gas-phase dissociative ionization e⁻ + GaMe2(dmp) → GaMe2⁺ + dmp + 2 e⁻, dmp: 3-dimethylaminopropyl / ωB97M-V//ωB97X-D3(BJ) (remark: not checked against measurements) / thermochemical threshold energy at 0 K: 9.72 eV